compound	symmetry	system	theory	remark	result
low quartz (silica)	-	palladium interstitial migration, path: the lowest for long-range travel along one line, charge +1	DFT-PBEsol	not checked against measurements	activation energy for migration 0.34 eV
amorphous In-Ga-Zn oxide (In:Ga:Zn = 2:1:1)	-	In atom (neighbours O at 2.08, 2.12, 2.18, 2.30, 2.31 and 2.36 Å; nearest metal Ga at 3.01 Å; 2.6 Å from the defect) at interstitial H (charge +1; as a hydroxyl; nearest metals In at 2.6 Å, In at 2.8 Å, Ga at 2.8 Å, In at 2.9 Å and Ga at 3.1 Å)	r²SCAN ΔSCF	not checked against measurements; a learned potential made the glass; without the cell's charged background, about 0.2 eV higher per unit of positive charge	indium 3d core-level binding energy minus its mean value in the film without defects 0.61 eV
an isolated pair of neutral Ca and Cd atoms	-	lowest electronic state found, classical scattering by the repulsive part of the potential, by centre-of-mass energy	scalar-relativistic MP2	not checked against measurements	transport cross section at 100 eV 4.35 Å²; transport cross section at 300 eV 2.58 Å²; transport cross section at 1000 eV 1.38 Å²; transport cross section at 3000 eV 0.693 Å²
low-density a-InGaZnO₄ model with ρ = 5.24 g·cm⁻³	-	Ga atom (bonded to 4 O; 3.38 Å from the defect) at an O vacancy holding two H (charge 0; as two H on metals; the missing O was bonded to 2 In and 2 Zn; nearest metals Zn at 2.1 Å, In at 2.2 Å, Zn at 2.6 Å, In at 3.2 Å and Ga at 3.4 Å)	HSE06 on r²SCAN geometries	such values missed their lab check; a learned potential made the glass; includes a lasting rearrangement of the glass	⁷¹Ga QCC (C_Q) 16.1 MHz
diamond cubic Si	Fd-3m	Pt on Si's site, charge -1, spin 1/2, about C1 symmetry, nucleus: Pt with 4 Si at 2.31 to 2.34 Å, part of the defect and with the most spin	DD-PBE0 on HSE06 geometries	transition-metal guests' couplings missed their lab check; not the lowest state that a search found; the ground state is unsure; the orbital term is left out, and may be large	axial component (A_∥ − A_iso)/2 of the ¹⁹⁵Pt hyperfine tensor 242 MHz
hydroxylated rutile SnO₂(110) with 4.7 terminal OH and 4.7 μ-OH per nm²	-	reaction OH* + CF3COOH → O2CCF3* + H2O (surface group's replacement), A = 1.29 nm² per surface cell	transition-state theory on r²SCAN+rVV10	not checked against measurements; sensitive to the slab's thickness	log10 of the rate constant in s⁻¹ from the adsorbed state at 300 °C 4.3; log10 of the rate constant in s⁻¹ from the adsorbed state at 400 °C 5.5
reaction Si(SiH₃)F₂-SiH₃ + HF (Si-Si cleavage, aqueous, Si cluster model)	-	1 further explicit water, etchant at 1 mol/L, direct path with no adduct	LC-ωPBE-D3(BJ)/SMD//B3LYP-D4	this method missed its lab check	G_rel of the reactant complex (RC) at 25 °C, with the infinitely separated reactants set to zero 24.9 kJ/mol; Gibbs energy of activation Δ‡G at 25 °C referenced to the separated reactants (Si–F bond making, Si–Si bond breaking, 2 hydrogen transfers) 129.1 kJ/mol; Gibbs free energy of the product complex relative to the separated reactants at 25 °C -88.1 kJ/mol
the gas-phase protolysis Rh(CH2CHCH2)3 + H2O2 → Rh(CH2CHCH2)2(OOH) + CH3CHCH2	-	-	transition-state theory with Eckart tunneling on PBE0-D3(BJ)//ωB97X-D3(BJ)	the same calculation in ωB97M-V missed its lab check on rates	log10 of the high-pressure-limit rate constant (cm³ molecule⁻¹ s⁻¹) at 100 °C -20.2; log10 of the high-pressure-limit rate constant (cm³ molecule⁻¹ s⁻¹) at 200 °C -19.1; log10 of the high-pressure-limit rate constant (cm³ molecule⁻¹ s⁻¹) at 300 °C -18.3; log10 of the high-pressure-limit rate constant (cm³ molecule⁻¹ s⁻¹) at 400 °C -17.7
amorphous multicomponent oxide with In, Ga and Zn cations in a mole ratio of 1:1:2	-	Zn atom (bonded to 4 O; 3.63 Å from the defect) at an O vacancy holding two H (charge +2; as one H on metal and a hydroxyl; the missing O was bonded to 1 In and 3 Zn; nearest metals Zn at 2.0 Å, Zn at 2.0 Å, In at 2.1 Å, Zn at 2.4 Å and Zn at 3.6 Å)	HSE06 on r²SCAN geometries	such values missed their lab check; a learned potential made the glass	nuclear quadrupole coupling constant C_Q of ⁶⁷Zn -38.1 MHz
reaction Ru(CH2CHCHCH)(PhEt)* → Ru(PhEt)* + CH2CHCHCH* on Ru(0001)	-	PhEt: ethylbenzene	RPBE//rev-vdW-DF2	-	E_a from the adsorbed reactant 0.12 eV
a shorted capacitor of wurtzite Al0.67Sc0.33N (0001) between Ti-ended TiN(111) electrodes	-	8 cation planes thick, ordered alloy with zigzag chains of the rarer cation, rock-salt TiN strained to fit the film, abrupt single-domain model, with 2/3 N added for each outermost cation at its top interface, polarized away from the top interface	r²SCAN+rVV10	not checked against measurements; the electrode is strained by up to 5.6%; an electrode reconstructed	ΔΦ_Bn (top interface, vs. stoichiometric interface) 1.12 eV
iridium	Fm3̄m, #225	hafnium diffusion via vacancies, substituting for Ir, as a complex with a vacant Ir site	PBEsol on r²SCAN geometries	not checked against measurements	barrier to long-range 3D migration 2.67 eV; maximum saddle-point energy of the dopant-moving jumps, with the lowest dopant–vacancy pair as zero 1.70 eV; solute–vacancy binding energy (positive = attractive) -0.02 eV